We ran HSE06 hybrid DFT on F on O's site next to Ti on Hf's site in monoclinic HfO2 (space group P21/c) (charge 0, spin 1/2, on the O site with 3 Hf at a mean 2.08 Å, about C1 symmetry) and found that its integrated spin density summed over all F sites is 0.02 electrons, its integrated spin density summed over all Hf sites is 0.01 electrons, its integrated spin density summed over all O sites is 0.06 electrons and its integrated spin density summed over all Ti sites is 0.91 electrons.
When amorphous indium gallium magnesium oxide (In:Ga:Mg = 1:1:1 in atomic ratio) with interstitial hydrogen (N = 154 atoms, sample 2, E<sub>F</sub> − E<sub>CBM</sub> = 0, with respect to ½H<sub>2</sub>) is calculated with r2SCAN meta-GGA (remark: a learned potential made the glass; not checked against measurements), the lowest defect formation energy over all sites, charge state +1 is -0.57 eV and the minimum formation energy across sites in the -1 charge state, excluding non-hydride configurations at -1 is 0.61 eV.
We ran HSE06 hybrid DFT on a chlorine dopant on a carbon site next to a gallium dopant on a silicon site in 4H-SiC (4H polytype, charge -1, spin 1/2, on the hexagonal site of C and the hexagonal site of Si, about C1 symmetry, nucleus: C with 4 Si at 1.83 to 1.89 Å, 1.83 Å from the atom with the most spin) and found that its ¹³C Fermi contact term a is 22.5 MHz, its ¹³C anisotropic hyperfine parameter b (A∥ = a + 2b) is 2.88 MHz, its atomic spin population (Voronoi partitioning) is 0.034 electrons, its local s-channel spin population (PAW-sphere projection) is 0.003 electrons and its l = 1 component of the spin population in the atom's PAW sphere is 0.010 electrons.
When solid Sn(C10H20NO3)(OtBu) (C10H20NO3 has SMILES CC(C)([O-])CN(CC[O-])CC(C)(C)[O-]) (molecular crystal, space group P21/c, 8 formula units per primitive cell) is calculated with r²SCAN-D4//rev-vdW-DF2 (remark: the same calculation in rev-vdW-DF2 missed its lab check on differences between like compounds), the ΔE<sub>sub</sub> (static, no vibrations) is 118.1 kJ mol⁻¹, the approximate solid-to-gas enthalpy change at 298 K (static energy change − 2RT) is 113.1 kJ mol⁻¹ and the D4 dispersion correction to the static sublimation energy is 68.1 kJ mol⁻¹.
We ran a mean-field microkinetic model on optB88-vdW//rev-vdW-DF2 (worse than guessing on published processes) on Ir thermal ALD (Ir(EtCp)(CHD)/purge/O<sub>3</sub>/purge/H<sub>2</sub>/purge) on Ir(211) (doses: 10 Pa for 2 s then 100 Pa for 10 s then 100 Pa for 10 s, with 5 s purges, chd: 1,3-cyclohexadiene) (remark: this model missed its lab check; every site acts as a step edge in the model; the precursor already loosens a ligand as it lands; the model has no sink for the precursor's carbon, so any that stays limits growth; no sign that the precursor is stable; near this end, the outcome rests on a by-product's vapour pressure, which is very unsure; near this end, growth that counts as self-limited may still rise with the dose) and found that its maximum ALD window temperature in a 50–400 °C scan is 400 °C.
We ran DFT-LDA on anatase-phase TiO<sub>2</sub> with 1 In substituted for Ti and 1 H inserted interstitially in a cell of 16 formula units (most favorable arrangement found, cell and ions relaxed, space group Pm, axes referred to ideal anatase, a ≤ b) (remark: the same calculation in r2SCAN+rVV10 missed its lab check; the cell is polar, so this may be a frozen ferroelectric's response) and found that its frequency of the soft mode polarized along a is 56 cm-1, its frequency of the soft mode polarized along b is 238 cm-1, its soft TO mode frequency for E ∥ c is 314 cm-1, its soft-mode fraction of the ionic dielectric constant along a is 0.17, its ratio of the soft-mode dielectric strength to the ionic permittivity along b is 0.58 and its fraction of the c-axis ionic permittivity due to the soft mode is 0.16.
When Na:HfO<sub>2</sub> in the antipolar Pbca phase, 6.25 cation% Na, with compensating V_O on 4.69% of O sites (fully relaxed, single Hf<sub>30</sub>Na<sub>2</sub>O<sub>61</sub> SQS) is calculated with HSE06 on r²SCAN+rVV10 geometries (remark: not checked against measurements), the calculated bandgap energy (counting any defect levels) is 5.6 eV.
When the reaction Al(OCH3)2* + F* + Si(CH3)3(OCH3)(g) → Al(OCH3)3* + SiF(CH3)3(g) at a top Al atom (originally bonded to 3 N and 3 F) on AlN(0001), with three F for every four top Al atoms (1.33 nm² cell) is calculated with ωB97M-V//r²SCAN+rVV10 (remark: not checked against measurements; a state may be metastable; the polar slab has an unscreened field), the ligand uptake energy (negative = exothermic) is -0.48 eV.